DFT results

Within an independent-particle absorption spectrum (r²SCAN, shifted to HSE06's gap), Ta2O5 (ditantalum pentoxide) in #59 is found to have a calculated energy of the absorption threshold above the fundamental gap of 0.93 eV, a birefringence value (Δn) at λ = 589 nm of 0.291 and an index of refraction at 589 nm of 2.14. When Ta2O5 (phase not stated) is measured, the refractive index is 2.24 (single crystal, at 514.5 nm).
Within an independent-particle absorption spectrum (r²SCAN+rVV10, shifted to HSE06's gap), CuZn2AlS4 in #121 is found to have a calculated energy of the absorption threshold above the fundamental gap of 0.13 eV, a birefringence value (Δn) at λ = 589 nm of 0.007 and an index of refraction at 589 nm of 2.42.